Relaxed structures from a DFT study of HCHO adsorbed on Mo(110) precovered with 2.7 CH2CHCH2 per nm²

They can include metastable forms and reference structures, such as a clean host or a free molecule. Learned potentials proposed many of the starting structures, and made any amorphous part.

A slab (C10H17Mo64O), relaxed in rev-vdW-DF2 with the first 32 atoms held:
92
Lattice="10.9074 0 0 -3.6358 10.2836 0 0 0 22.5" pbc="T T F"
Mo 0 0 6
Mo 2.727 0 6
Mo 5.454 0 6
Mo 8.181 0 6
Mo -0.909 2.571 6
Mo 1.818 2.571 6
Mo 4.545 2.571 6
Mo 7.272 2.571 6
Mo -1.818 5.142 6
Mo 0.909 5.142 6
Mo 3.636 5.142 6
Mo 6.363 5.142 6
Mo -2.727 7.713 6
Mo 0 7.713 6
Mo 2.727 7.713 6
Mo 5.454 7.713 6
Mo 0.909 1.285 8.226
Mo 3.636 1.285 8.226
Mo 6.363 1.285 8.226
Mo 9.089 1.285 8.226
Mo 0 3.856 8.226
Mo 2.727 3.856 8.226
Mo 5.454 3.856 8.226
Mo 8.181 3.856 8.226
Mo -0.909 6.427 8.226
Mo 1.818 6.427 8.226
Mo 4.545 6.427 8.226
Mo 7.272 6.427 8.226
Mo -1.818 8.998 8.226
Mo 0.909 8.998 8.226
Mo 3.636 8.998 8.226
Mo 6.363 8.998 8.226
Mo 3.639 5.148 10.424
Mo 1.803 10.28 10.445
Mo 7.276 10.252 10.439
Mo 2.741 0.022 10.45
Mo 1.823 2.582 10.466
Mo 4.558 2.569 10.465
Mo 7.273 2.556 10.459
Mo 9.992 2.574 10.491
Mo -1.8 5.134 10.466
Mo 0.921 5.131 10.475
Mo 6.35 5.148 10.492
Mo -0.014 7.72 10.482
Mo 2.739 7.709 10.489
Mo 5.464 7.724 10.471
Mo 8.172 7.689 10.464
Mo 4.539 10.281 10.471
Mo 0.901 1.212 12.591
Mo 6.346 1.331 12.638
Mo 9.189 1.27 12.63
Mo 2.764 3.837 12.603
Mo 5.415 3.888 12.598
Mo -0.834 6.343 12.621
Mo 7.333 6.441 12.634
Mo 1.845 6.511 12.639
Mo 0.897 8.985 12.638
Mo 6.306 8.997 12.638
Mo 3.586 9.093 12.605
Mo 3.584 1.308 12.651
Mo 8.173 3.833 12.709
Mo 0.026 3.883 12.723
Mo -1.847 8.979 12.72
Mo 4.566 6.413 12.756
O 1.542 3.513 14.302
C 1.988 2.159 14.359
C 6.679 2.983 14.367
C -1.957 7.294 14.397
C 4.734 8.174 14.385
C 9.154 2.806 14.533
H 1.092 1.487 14.643
H 6.554 1.867 14.64
C 3.156 6.246 14.623
H -1.07 6.596 14.649
H 3.854 8.885 14.628
C -0.432 9.288 14.588
H 9.06 1.681 14.708
H 2.299 6.98 14.736
H 0.454 8.595 14.743
H 5.791 3.53 14.785
C 7.943 3.553 14.85
H 8.028 6.84 14.837
H 5.657 8.63 14.828
C 4.464 6.821 14.897
C -1.726 8.667 14.872
H -0.844 3.166 15.04
H 2.945 5.299 15.129
H -0.268 10.231 15.124
H 2.699 2.023 15.194
H 7.949 4.364 15.583
H 5.137 6.361 15.624
H -2.41 9.122 15.592

A slab (C10H17Mo64O), relaxed in rev-vdW-DF2 with the first 32 atoms held:
92
Lattice="10.9074 0 0 -3.6358 10.2836 0 0 0 22.5" pbc="T T F"
Mo 0 0 6
Mo 2.727 0 6
Mo 5.454 0 6
Mo 8.181 0 6
Mo -0.909 2.571 6
Mo 1.818 2.571 6
Mo 4.545 2.571 6
Mo 7.272 2.571 6
Mo -1.818 5.142 6
Mo 0.909 5.142 6
Mo 3.636 5.142 6
Mo 6.363 5.142 6
Mo -2.727 7.713 6
Mo 0 7.713 6
Mo 2.727 7.713 6
Mo 5.454 7.713 6
Mo 0.909 1.285 8.226
Mo 3.636 1.285 8.226
Mo 6.363 1.285 8.226
Mo 9.089 1.285 8.226
Mo 0 3.856 8.226
Mo 2.727 3.856 8.226
Mo 5.454 3.856 8.226
Mo 8.181 3.856 8.226
Mo -0.909 6.427 8.226
Mo 1.818 6.427 8.226
Mo 4.545 6.427 8.226
Mo 7.272 6.427 8.226
Mo -1.818 8.998 8.226
Mo 0.909 8.998 8.226
Mo 3.636 8.998 8.226
Mo 6.363 8.998 8.226
Mo 4.553 2.569 10.441
Mo 9.986 2.56 10.448
Mo 3.645 5.121 10.444
Mo -2.706 7.704 10.445
Mo 2.734 0.008 10.473
Mo 5.452 0.002 10.485
Mo 1.807 2.568 10.468
Mo 7.272 2.552 10.463
Mo -1.794 5.136 10.497
Mo 0.917 5.138 10.467
Mo 6.363 5.149 10.457
Mo -0.019 7.732 10.47
Mo 2.729 7.701 10.459
Mo 5.465 7.721 10.452
Mo -3.629 10.282 10.485
Mo 4.531 10.272 10.478
Mo 1.838 6.459 12.537
Mo 0.877 1.344 12.607
Mo 3.631 1.303 12.646
Mo 2.78 3.881 12.626
Mo 5.549 3.86 12.619
Mo 8.242 3.872 12.619
Mo 7.275 6.429 12.613
Mo 0.973 8.94 12.645
Mo 6.4 8.931 12.587
Mo 3.643 9.011 12.639
Mo 9.064 1.204 12.745
Mo 6.317 1.373 12.665
Mo 0.03 3.839 12.721
Mo -0.954 6.434 12.67
Mo 4.535 6.415 12.696
Mo -1.79 9.027 12.747
C 2.176 0.49 14.374
O -0.301 5.189 14.37
C 3.068 5.555 14.368
C 5.13 9.727 14.374
C -1.232 4.149 14.519
C 5.556 5.418 14.495
H 3.185 0.993 14.637
C 7.678 1.632 14.622
H 2.953 4.435 14.626
C -0.459 8.515 14.58
H 4.123 9.214 14.623
H 6.687 1.087 14.749
H 5.507 4.293 14.688
H 8.63 4.547 14.684
H 0.573 8.991 14.712
H 1.367 1.156 14.782
H 2.187 6.083 14.803
C 4.332 6.135 14.837
H 5.942 9.067 14.783
C 8.826 0.804 14.901
C -1.556 9.409 14.891
H 6.476 5.816 14.966
H 7.634 2.596 15.138
H -0.471 7.541 15.085
H -0.956 3.451 15.325
H 9.59 1.092 15.628
H 4.332 6.953 15.562
H -2.333 9.133 15.607

A slab (C10H17Mo64O), relaxed in rev-vdW-DF2 with the first 32 atoms held:
92
Lattice="10.9074 0 0 -3.6358 10.2836 0 0 0 22.5" pbc="T T F"
Mo 0 0 6
Mo 2.727 0 6
Mo 5.454 0 6
Mo 8.181 0 6
Mo -0.909 2.571 6
Mo 1.818 2.571 6
Mo 4.545 2.571 6
Mo 7.272 2.571 6
Mo -1.818 5.142 6
Mo 0.909 5.142 6
Mo 3.636 5.142 6
Mo 6.363 5.142 6
Mo -2.727 7.713 6
Mo 0 7.713 6
Mo 2.727 7.713 6
Mo 5.454 7.713 6
Mo 0.909 1.285 8.226
Mo 3.636 1.285 8.226
Mo 6.363 1.285 8.226
Mo 9.089 1.285 8.226
Mo 0 3.856 8.226
Mo 2.727 3.856 8.226
Mo 5.454 3.856 8.226
Mo 8.181 3.856 8.226
Mo -0.909 6.427 8.226
Mo 1.818 6.427 8.226
Mo 4.545 6.427 8.226
Mo 7.272 6.427 8.226
Mo -1.818 8.998 8.226
Mo 0.909 8.998 8.226
Mo 3.636 8.998 8.226
Mo 6.363 8.998 8.226
Mo 5.431 0.002 10.434
Mo 9.091 5.131 10.449
Mo 3.664 5.152 10.427
Mo 7.267 10.269 10.406
Mo 1.83 2.591 10.456
Mo 4.551 2.574 10.485
Mo 7.269 2.557 10.46
Mo 9.991 2.58 10.484
Mo 0.911 5.138 10.481
Mo 6.366 5.148 10.497
Mo -2.721 7.703 10.483
Mo -0.011 7.711 10.462
Mo 2.734 7.715 10.483
Mo 5.469 7.711 10.475
Mo -0.896 10.28 10.48
Mo 4.538 10.279 10.464
Mo 0.913 1.236 12.582
Mo 6.362 1.292 12.626
Mo 9.187 1.28 12.611
Mo 5.391 3.861 12.596
Mo 1.872 6.42 12.554
Mo -1.852 9.043 12.635
Mo 6.356 9.016 12.632
Mo 3.607 9.083 12.585
Mo 3.579 1.314 12.664
Mo 8.181 3.825 12.734
Mo 0.013 3.878 12.687
Mo 2.739 3.856 12.652
Mo -0.893 6.42 12.656
Mo 7.34 6.378 12.674
Mo 0.898 8.985 12.738
Mo 4.592 6.491 12.769
O 1.496 3.591 14.328
C 1.967 2.247 14.373
C 6.685 2.867 14.367
C 0.605 7.22 14.368
C 4.88 8.324 14.366
C 9.158 2.768 14.542
H 1.072 1.548 14.605
H 6.606 1.738 14.614
H -0.402 6.715 14.636
H 5.883 8.849 14.619
C -0.405 9.474 14.589
H 9.103 1.636 14.686
C 5.962 6.14 14.659
H -1.437 9.013 14.733
H 5.768 3.334 14.8
H 1.414 6.562 14.776
H 6.957 6.683 14.759
H 4.064 8.987 14.763
C 7.926 3.464 14.87
C 4.818 6.974 14.914
C 0.7 8.586 14.882
H 3.267 0.154 15.11
H -0.85 3.138 15.056
H 2.635 2.107 15.241
H 5.988 5.201 15.21
H 7.911 4.268 15.609
H 4.045 6.689 15.631
H 1.478 8.859 15.599

A slab (C10H17Mo64O), relaxed in rev-vdW-DF2 with the first 32 atoms held:
92
Lattice="10.9074 0 0 -3.6358 10.2836 0 0 0 22.5" pbc="T T F"
Mo 0 0 6
Mo 2.727 0 6
Mo 5.454 0 6
Mo 8.181 0 6
Mo -0.909 2.571 6
Mo 1.818 2.571 6
Mo 4.545 2.571 6
Mo 7.272 2.571 6
Mo -1.818 5.142 6
Mo 0.909 5.142 6
Mo 3.636 5.142 6
Mo 6.363 5.142 6
Mo -2.727 7.713 6
Mo 0 7.713 6
Mo 2.727 7.713 6
Mo 5.454 7.713 6
Mo 0.909 1.285 8.226
Mo 3.636 1.285 8.226
Mo 6.363 1.285 8.226
Mo 9.089 1.285 8.226
Mo 0 3.856 8.226
Mo 2.727 3.856 8.226
Mo 5.454 3.856 8.226
Mo 8.181 3.856 8.226
Mo -0.909 6.427 8.226
Mo 1.818 6.427 8.226
Mo 4.545 6.427 8.226
Mo 7.272 6.427 8.226
Mo -1.818 8.998 8.226
Mo 0.909 8.998 8.226
Mo 3.636 8.998 8.226
Mo 6.363 8.998 8.226
Mo 8.182 0.043 10.42
Mo -3.619 10.274 10.445
Mo 2.75 -0.001 10.476
Mo 1.812 2.565 10.475
Mo 4.53 2.571 10.494
Mo 7.251 2.583 10.473
Mo 9.982 2.584 10.482
Mo 0.904 5.117 10.456
Mo 3.636 5.141 10.453
Mo 6.357 5.125 10.471
Mo 9.077 5.14 10.458
Mo 0.003 7.725 10.49
Mo 2.717 7.717 10.467
Mo 5.454 7.714 10.452
Mo 8.182 7.697 10.462
Mo 1.814 10.276 10.457
Mo 3.691 1.221 12.616
Mo 0.934 1.321 12.627
Mo 6.387 1.298 12.628
Mo 9.148 1.285 12.585
Mo -0.035 3.956 12.649
Mo -0.893 6.408 12.615
Mo 1.841 6.412 12.639
Mo 4.507 6.477 12.633
Mo 7.241 6.477 12.619
Mo 3.706 9.034 12.571
Mo 6.331 9.06 12.57
Mo 2.724 3.842 12.747
Mo 5.408 3.958 12.66
Mo -1.821 8.96 12.722
Mo 0.916 8.993 12.704
Mo 8.151 3.844 12.768
O 1.86 7.677 14.308
C 3.293 7.675 14.343
C 2.39 2.087 14.375
C 7.863 2.068 14.371
C 7.505 8.185 14.362
H 6.864 1.54 14.618
H 1.37 1.604 14.624
C 1.38 4.335 14.597
C 6.769 4.257 14.638
H 7.342 7.086 14.627
C -0.96 7.872 14.588
H 5.774 3.705 14.727
H 0.36 3.837 14.716
H -1.127 6.75 14.71
H 3.628 8.728 14.653
H 3.19 1.415 14.793
H 8.685 1.417 14.774
H 6.635 8.767 14.768
C 7.91 3.422 14.918
C 2.486 3.451 14.897
C -2.12 8.683 14.866
H 1.373 5.303 15.112
H -0.033 8.161 15.094
H 6.714 5.204 15.181
H 3.669 7.026 15.157
H 3.259 3.721 15.619
H 8.675 3.711 15.643
H -2.082 9.523 15.564
